Relaxed structures from a DFT study of SiH3N(CH3)2 adsorbed on Si-terminated IrSi(011) (axes b < a < c) precovered with 2.5 CH2CHCH2 per nm²

They can include metastable forms and reference structures, such as a clean host or a free molecule. Learned potentials proposed many of the starting structures, and made any amorphous part.

A slab (C14H29Ir48NSi49), relaxed in rev-vdW-DF2 with the first 48 atoms held:
141
Lattice="13.176 0 0 -5.5698 11.9409 0 0 0 27.5" pbc="T T F"
Si 6.923 2.416 6
Si -0.296 2.818 6
Si 2.237 5.401 6
Si 8.194 5.803 6
Si -2.449 8.386 6
Si 3.507 8.788 6
Si 6.04 11.371 6
Si -1.179 11.774 6
Ir 0.398 0.6 6.788
Ir 4.62 2.107 6.788
Ir 8.888 3.585 6.788
Ir -0.066 5.092 6.788
Ir 4.201 6.571 6.788
Ir 8.423 8.078 6.788
Ir -0.485 9.556 6.788
Ir 3.737 11.063 6.788
Ir 6.696 0.194 7.05
Ir 10.963 1.672 7.05
Ir 2.009 3.179 7.05
Ir 6.277 4.657 7.05
Ir -2.677 6.164 7.05
Ir 1.59 7.643 7.05
Ir 5.812 9.15 7.05
Ir -3.096 10.628 7.05
Si 2.703 0.961 7.837
Si 8.66 1.364 7.837
Si 11.193 3.947 7.837
Si 3.973 4.349 7.837
Si 6.506 6.932 7.837
Si -0.713 7.334 7.837
Si 1.82 9.917 7.837
Si 7.777 10.319 7.837
Si 12.434 0.724 8.916
Si 5.215 1.126 8.916
Si 7.747 3.709 8.916
Si 0.528 4.111 8.916
Si 3.061 6.694 8.916
Si 9.018 7.096 8.916
Si -1.625 9.68 8.916
Si 4.331 10.082 8.916
Ir 10.131 0.415 9.704
Ir 1.222 1.894 9.704
Ir 5.444 3.401 9.704
Ir 9.712 4.879 9.704
Ir 0.758 6.386 9.704
Ir 5.025 7.864 9.704
Ir -3.929 9.371 9.704
Ir 0.339 10.849 9.704
Ir 7.513 1.494 9.923
Ir -1.372 2.955 9.885
Ir 2.827 4.479 9.921
Ir 7.119 5.941 9.886
Ir -1.86 7.465 9.921
Ir 2.432 8.926 9.884
Ir 6.63 10.45 9.922
Ir -2.254 11.912 9.886
Si 3.495 2.265 10.7
Si 9.533 2.631 10.682
Si -1.194 5.251 10.697
Si 4.848 5.615 10.681
Si 7.297 8.236 10.7
Si 0.161 8.601 10.68
Si 2.61 11.221 10.699
Si -4.525 11.586 10.68
Si 0.095 2.009 11.902
Si 6.041 2.417 11.887
Si 8.587 4.996 11.907
Si 1.355 5.402 11.883
Si 3.902 7.981 11.904
Si -3.333 8.387 11.885
Si -0.784 10.969 11.905
Si 5.157 11.371 11.885
Ir 10.932 1.745 12.504
Ir 6.244 4.729 12.508
Ir 1.56 7.716 12.501
Ir -3.126 10.701 12.501
Ir 6.769 0.207 12.568
Ir 8.316 2.745 12.648
Ir 2.074 3.191 12.556
Ir 3.63 5.731 12.642
Ir -2.606 6.18 12.565
Ir -1.057 8.716 12.642
Ir 5.883 9.163 12.567
Ir 7.432 11.7 12.643
Ir 4.11 1.232 12.675
Ir -0.578 4.216 12.667
Ir 7.913 7.2 12.672
Ir 3.227 10.183 12.668
Si 9.065 0.529 13.549
Si -0.309 6.502 13.547
Si 1.818 0.891 13.555
Si 4.367 3.514 13.554
Si 10.309 3.879 13.557
Si 5.622 6.863 13.559
Si 8.18 9.487 13.55
Si 0.935 9.846 13.556
C 6.823 0.164 14.81
C 2.099 3.163 14.796
C -2.552 6.148 14.808
C 5.93 9.13 14.809
H 1.36 3.936 15.048
H 6.123 0.97 15.066
H 9.919 6.949 15.069
H 5.223 9.929 15.069
C 1.644 1.766 15.233
C 10.118 4.766 15.229
C 5.429 7.747 15.234
C 0.738 10.726 15.232
C 8.255 0.492 15.27
C 3.509 3.561 15.255
C -1.123 6.487 15.266
C 7.358 9.475 15.267
H 0.579 1.76 15.521
H 9.042 4.795 15.463
H 4.355 7.765 15.482
H -0.339 10.755 15.468
H 3.53 4.592 15.647
H -1.069 7.485 15.732
H 7.409 10.474 15.73
H 8.317 1.478 15.757
H 6.625 3.233 15.904
H 3.927 2.894 16.025
H -0.708 5.745 15.966
H 7.773 8.736 15.972
H 3.099 11.674 15.954
H 2.239 1.343 16.058
H 10.659 4.33 16.084
H 5.981 7.317 16.086
H 1.28 10.286 16.084
H 6.526 4.891 16.527
C 6.703 3.846 16.823
H 7.746 3.764 17.192
H 5.79 1.363 17.346
N 5.731 3.421 17.815
H 4.548 5.733 17.951
C 5.881 2.034 18.22
H 6.865 1.832 18.689
Si 4.921 4.572 18.812
H 5.097 1.757 18.94
H 3.711 3.908 19.381
H 5.729 5.106 19.962

A slab (C14H29Ir48NSi49), relaxed in rev-vdW-DF2 with the first 48 atoms held:
141
Lattice="13.176 0 0 -5.5698 11.9409 0 0 0 27.5" pbc="T T F"
Si 6.923 2.416 6
Si -0.296 2.818 6
Si 2.237 5.401 6
Si 8.194 5.803 6
Si -2.449 8.386 6
Si 3.507 8.788 6
Si 6.04 11.371 6
Si -1.179 11.774 6
Ir 0.398 0.6 6.788
Ir 4.62 2.107 6.788
Ir 8.888 3.585 6.788
Ir -0.066 5.092 6.788
Ir 4.201 6.571 6.788
Ir 8.423 8.078 6.788
Ir -0.485 9.556 6.788
Ir 3.737 11.063 6.788
Ir 6.696 0.194 7.05
Ir 10.963 1.672 7.05
Ir 2.009 3.179 7.05
Ir 6.277 4.657 7.05
Ir -2.677 6.164 7.05
Ir 1.59 7.643 7.05
Ir 5.812 9.15 7.05
Ir -3.096 10.628 7.05
Si 2.703 0.961 7.837
Si 8.66 1.364 7.837
Si 11.193 3.947 7.837
Si 3.973 4.349 7.837
Si 6.506 6.932 7.837
Si -0.713 7.334 7.837
Si 1.82 9.917 7.837
Si 7.777 10.319 7.837
Si 12.434 0.724 8.916
Si 5.215 1.126 8.916
Si 7.747 3.709 8.916
Si 0.528 4.111 8.916
Si 3.061 6.694 8.916
Si 9.018 7.096 8.916
Si -1.625 9.68 8.916
Si 4.331 10.082 8.916
Ir 10.131 0.415 9.704
Ir 1.222 1.894 9.704
Ir 5.444 3.401 9.704
Ir 9.712 4.879 9.704
Ir 0.758 6.386 9.704
Ir 5.025 7.864 9.704
Ir -3.929 9.371 9.704
Ir 0.339 10.849 9.704
Ir 7.514 1.495 9.923
Ir -1.37 2.956 9.885
Ir 2.827 4.48 9.922
Ir 7.118 5.94 9.885
Ir -1.86 7.465 9.923
Ir 2.432 8.926 9.885
Ir 6.63 10.45 9.922
Ir -2.255 11.911 9.885
Si 3.494 2.265 10.699
Si 9.535 2.63 10.68
Si -1.193 5.251 10.7
Si 4.848 5.615 10.682
Si 7.296 8.236 10.699
Si 0.162 8.601 10.681
Si 2.611 11.221 10.7
Si -4.525 11.585 10.682
Si 0.101 2.012 11.905
Si 6.04 2.417 11.886
Si 8.589 4.996 11.905
Si 1.355 5.403 11.886
Si 3.904 7.983 11.905
Si -3.331 8.386 11.885
Si -0.785 10.966 11.904
Si 5.159 11.373 11.885
Ir 10.934 1.748 12.501
Ir 6.247 4.73 12.505
Ir 1.562 7.717 12.504
Ir -3.125 10.701 12.506
Ir 6.765 0.208 12.564
Ir 8.317 2.745 12.644
Ir 2.082 3.196 12.565
Ir 3.631 5.732 12.645
Ir -2.605 6.178 12.569
Ir -1.056 8.715 12.644
Ir 5.887 9.165 12.568
Ir 7.434 11.702 12.646
Ir 4.109 1.23 12.671
Ir -0.575 4.215 12.67
Ir 7.914 7.198 12.668
Ir 3.228 10.186 12.672
Si 9.061 0.532 13.544
Si 4.377 3.516 13.55
Si 8.183 9.484 13.546
Si 1.819 0.894 13.559
Si 10.309 3.879 13.557
Si -0.309 6.502 13.55
Si 5.622 6.864 13.557
Si 0.935 9.848 13.556
C 6.81 0.173 14.805
C 2.128 3.166 14.807
C -2.556 6.138 14.813
C 5.942 9.126 14.811
H 6.103 0.972 15.067
H 1.431 3.974 15.066
H 9.91 6.934 15.075
H 5.248 9.937 15.07
C 1.608 1.789 15.226
C 10.125 4.751 15.236
C 5.423 7.749 15.232
C 0.742 10.73 15.231
C 8.239 0.515 15.259
C 3.559 3.493 15.268
C -1.128 6.487 15.269
C 7.377 9.447 15.267
H 0.525 1.823 15.435
H 9.052 4.768 15.492
H 4.344 7.78 15.463
H -0.333 10.748 15.479
H 8.294 1.511 15.732
H 3.618 4.485 15.745
H -1.079 7.487 15.73
H 7.448 10.436 15.748
H 11.347 0.553 15.759
H 3.969 2.74 15.961
H -0.71 5.749 15.973
H 7.791 8.688 15.95
H 3.09 11.712 15.953
H 2.126 1.354 16.096
H 10.686 4.312 16.077
H 5.96 7.308 16.087
H 1.297 10.295 16.078
Si 11.46 0.7 17.254
H 3.863 9.915 17.532
H 12.827 0.21 17.619
H 11.308 2.145 17.597
H 5.631 9.918 17.762
H 8.173 0.156 18.249
C 4.686 10.321 18.156
N 4.709 11.773 18.163
C 9.109 0.436 18.772
H 9.188 1.531 18.755
H 4.551 9.927 19.18
H 9.009 0.115 19.826

A slab (C12H20Ir48Si48), relaxed in rev-vdW-DF2 with the first 48 atoms held:
128
Lattice="13.176 0 0 -5.5698 11.9409 0 0 0 27.5" pbc="T T F"
Si 6.923 2.416 6
Si -0.296 2.818 6
Si 2.237 5.401 6
Si 8.194 5.803 6
Si -2.449 8.386 6
Si 3.507 8.788 6
Si 6.04 11.371 6
Si -1.179 11.774 6
Ir 0.398 0.6 6.788
Ir 4.62 2.107 6.788
Ir 8.888 3.585 6.788
Ir -0.066 5.092 6.788
Ir 4.201 6.571 6.788
Ir 8.423 8.078 6.788
Ir -0.485 9.556 6.788
Ir 3.737 11.063 6.788
Ir 6.696 0.194 7.05
Ir 10.963 1.672 7.05
Ir 2.009 3.179 7.05
Ir 6.277 4.657 7.05
Ir -2.677 6.164 7.05
Ir 1.59 7.643 7.05
Ir 5.812 9.15 7.05
Ir -3.096 10.628 7.05
Si 2.703 0.961 7.837
Si 8.66 1.364 7.837
Si 11.193 3.947 7.837
Si 3.973 4.349 7.837
Si 6.506 6.932 7.837
Si -0.713 7.334 7.837
Si 1.82 9.917 7.837
Si 7.777 10.319 7.837
Si 12.434 0.724 8.916
Si 5.215 1.126 8.916
Si 7.747 3.709 8.916
Si 0.528 4.111 8.916
Si 3.061 6.694 8.916
Si 9.018 7.096 8.916
Si -1.625 9.68 8.916
Si 4.331 10.082 8.916
Ir 10.131 0.415 9.704
Ir 1.222 1.894 9.704
Ir 5.444 3.401 9.704
Ir 9.712 4.879 9.704
Ir 0.758 6.386 9.704
Ir 5.025 7.864 9.704
Ir -3.929 9.371 9.704
Ir 0.339 10.849 9.704
Ir 7.512 1.498 9.929
Ir -1.378 2.957 9.887
Ir 2.82 4.475 9.89
Ir 7.118 5.961 9.938
Ir -1.86 7.462 9.926
Ir 2.441 8.93 9.884
Ir -2.253 11.921 9.883
Ir 6.62 10.444 9.97
Si 3.509 2.263 10.689
Si 9.527 2.638 10.682
Si -1.193 5.252 10.708
Si 4.828 5.624 10.693
Si 7.27 8.259 10.732
Si 0.169 8.601 10.674
Si 2.608 11.225 10.711
Si -4.538 11.596 10.688
Si 0.04 2.019 11.87
Si 6.029 2.438 11.884
Si 8.603 5.037 11.893
Si 1.36 5.402 11.903
Si 3.964 8.04 11.909
Si -3.294 8.393 11.851
Si -0.765 10.99 11.895
Si 5.172 11.372 11.9
Ir 10.907 1.753 12.505
Ir 2.086 3.166 12.476
Ir 1.588 7.725 12.487
Ir -3.096 10.72 12.473
Ir 6.77 0.228 12.589
Ir 8.318 2.773 12.646
Ir 6.282 4.733 12.561
Ir -2.595 6.198 12.589
Ir -1.032 8.725 12.642
Ir 4.119 1.253 12.703
Ir -0.571 4.226 12.68
Ir 3.636 5.758 12.667
Ir 7.924 7.258 12.694
Ir 3.223 10.215 12.697
Ir 7.454 11.707 12.698
Ir 5.872 9.217 12.855
Si 1.805 0.944 13.391
Si 4.29 3.548 13.536
Si -0.283 6.516 13.549
Si 9.056 0.557 13.567
Si 10.315 3.891 13.567
Si 5.596 6.892 13.569
Si 8.306 9.482 13.584
Si 0.937 9.851 13.555
C 6.8 0.161 14.825
C 6.203 4.706 14.815
C -2.528 6.151 14.826
H 6.046 0.911 15.095
H 7.191 4.311 15.081
H 9.927 6.932 15.102
C 5.563 9.554 15.061
H 4.624 10.111 15.129
C 5.075 3.764 15.243
C 6.754 10.307 15.242
H 6.691 11.402 15.19
C 8.208 0.58 15.278
C 10.186 4.753 15.258
C 6.011 6.157 15.278
C -1.101 6.524 15.268
C 0.798 10.693 15.251
C 8.067 9.695 15.497
H 5.459 2.801 15.615
H 9.139 4.763 15.6
H 6.96 6.591 15.638
H 5.526 8.594 15.582
H -0.255 10.675 15.575
H 8.218 1.607 15.68
H -1.059 7.536 15.702
H -4.361 10.379 15.913
H 4.409 4.192 16.008
H -0.671 5.809 15.988
H 8.028 8.738 16.032
H 1.422 10.259 16.049
H 3.067 11.846 16.038
H 10.805 4.309 16.055
H 5.253 6.255 16.073
